Simulation summary

aqueous reaction H15FSi10 (SMILES F[Si]12[SiH2][SiH]3[SiH2][SiH]([SiH2][SiH]([SiH2]3)[SiH2]1)[SiH2]2) + HOCl → HCl + H15FOSi10 (SMILES F[Si]12O[SiH2][SiH]3[SiH2][SiH]([SiH2][SiH]([SiH2]3)[SiH2]1)[SiH2]2), 1 mol dm⁻³ in pure water, undissociated forms, no explicit solvent
functional: ωB97M-V/SMD//B3LYP-D4
remark: checked against only a few measurements
free energy of reaction ΔGr (T = 25 °C): -414.7 kJ/mol
ΔE_rxn (electronic): -419.1 kJ/mol

NH2OH + SiH(OH)(GeH3)2 → SiH(OH)(GeH3)(ONH2) + GeH4 (in water), 1 mol dm⁻³ in pure water, undissociated forms, no explicit solvent
functional: r2SCAN-D4/SMD//B3LYP-D4
remark: checked against only a few measurements
free energy of reaction ΔGr (T = 25 °C): -81.1 kJ/mol